According to r2SCAN, pyrite copper ditelluride has a density ρ of 7.24 g/cc, a decomposition energy (negative if stable) of 48 meV per atom, an E_coh of 2.82 eV per atom and a DOS at the Fermi level of 0.60 per eV per atom.